Calculated properties

Within rev-vdW-DF2, the reaction Ti(CH3)2Cp2* → Ti(CH3)2(Cp)* + (Cp)* on Si-terminated C54-TiSi2(111) precovered with 8.8 Si per nm² (1.82 nm² cell) (remark: the search may have missed a lower arrangement of the layer) is found to have a titanium-carbon distance in the activated complex (bond being broken) of 2.49 Å, a magnitude of the imaginary vibrational wavenumber at the saddle point, slab kept rigid of 49 cm⁻¹, a net charge on the adsorbate at the saddle point (Bader partitioning) of -0.02 e and a ΔE_ZPE‡ for the forward reaction of -0.09 eV.